Calculated properties

compound & space group & functional & energy at which direct absorption first reaches 1 per micrometre [eV] & theoretical E_onset − E_g [eV] & energy at which direct absorption first reaches 10 per micrometre [eV] & direct optical absorption coefficient α at λ = 589 nm [per μm] & photovoltaic efficiency limit of a 0.5 μm film from direct optical transitions [%] \\
\hline
RbPaV2O8 & P-3m1 & r2SCAN shifted to the HSE06 gap & 4.78 & 0.07 & 4.84 & 0.00 & 0.0 \\
PbZrV2O8 & P-3m1 & r2SCAN shifted to the HSE06 gap & 4.79 & 0.30 & 4.84 & 0.00 & 0.0 \\
LiB5O7(OH)2 & P21/c & r2SCAN shifted to the HSE06 gap & 8.50 & 0.53 & 9.02 & 0.00 & 0.0 \\
LiNiF4 & No. 14 & r2SCAN+U shifted to the HSE06 gap & 3.18 & 0.13 & 3.23 & 0.00 & 2.8 \\
lead(II) thiocyanate (Pb(SCN)2) & No. 15 & r2SCAN+rVV10 shifted to the HSE06 gap & 3.53 & 0.13 & 3.77 & 0.00 & 1.1 \\
C6H6OS4 & No. 9 & r2SCAN+rVV10 shifted to the HSE06 gap & 3.90 & 0.22 & 4.12 & 0.00 & 0.1 \\
Ba3Y2WO9 & No. 71 & r2SCAN shifted to the HSE06 gap & 3.69 & 0.17 & 5.00 & 0.00 & 0.4 \\
nesquehonite (MgCO3·3H2O) & - & r2SCAN+rVV10 shifted to the HSE06 gap & 7.95 & 0.84 & 8.57 & 0.00 & 0.0 \\
Sr2P2S6·10H2O & No. 2 & r2SCAN+rVV10 shifted to the HSE06 gap & 4.71 & 0.15 & 5.04 & 0.00 & 0.0 \\
chloropyromorphite (lead chlorophosphate) & - & r2SCAN shifted to the HSE06 gap + SOC & 4.63 & 0.46 & 4.92 & 0.00 & 0.0 \\
gallium niobate (GaNbO4) & No. 82 & r2SCAN+rVV10 shifted to the HSE06 gap & 6.86 & 0.24 & 6.90 & 0.00 & 0.0 \\
ThFeH6 & No. 166 & r2SCAN shifted to the HSE06 gap & 3.58 & 0.19 & 3.68 & 0.00 & 0.9 \\